Calculated properties

V4Mo3 (R-3m, #166) by PET-OMAD-S (machine-learned potential) -> ΔE_f -0.13 eV per atom
Mg2SeI2, neutral Se vacancy in a sheet, 35-atom cell by PBEsol+D3 -> computed largest energy gap near the Fermi level 1.363 eV, computed HOMO-LUMO energy gap ΔE_HL 1.363 eV
Cu2ZnSnS4 (I-42m, #121) by r²SCAN -> computed largest energy gap near the Fermi level 0.367 eV, computed HOMO-LUMO energy gap ΔE_HL 0.367 eV
Fr2LiYAt6 (Fm-3m), Se substituting for At, 1 in 24 by mBEEF -> computed largest energy gap near the Fermi level 3.067 eV, computed HOMO-LUMO energy gap ΔE_HL 0.000 eV